Simulation summary

We ran PBE+D3(BJ) on Ga3PAs2 (I-4m2) and found that its V/N is 22 Å3/atom.